When Tl2TiO3 (Pnma) is calculated with strained cells' levels (r²SCAN, without spin-orbit coupling), the deformation potential constant for holes is 1.0 eV.

We ran r2SCAN on Al6Ge5 (R-3c) and found that its κ_L along a at 300 K (BTE, r2SCAN) is 6.21 W/m-K, its lattice thermal conductivity along the b axis at 300 K (BTE, r2SCAN) is 6.21 W/m-K, its c-axis lattice thermal conductivity at 300 K from the Boltzmann transport equation with r2SCAN is 7.02 W/m-K, its mean free path above which phonons carry half of the heat at 300 K (Boltzmann transport, r²SCAN) is 204.7 nm, its directionally averaged lattice thermal conductivity κ_l at 300 K for a monoisotopic composition (Peierls–Boltzmann equation, r2SCAN) is 6.58 W/m-K and its four-phonon contribution to the total scattering rate of heat-carrying phonons at 300 K (r2SCAN) is 8.67 %.

We ran r2SCAN on a (10-1)-oriented surface of KCuMnSe₃ (P2₁/m) and found that its workfunction is 2.6 eV.

We ran r2SCAN on a (210)-oriented surface of Sc₃MgN (Pm-3m) and found that its workfunction is 3.0 eV.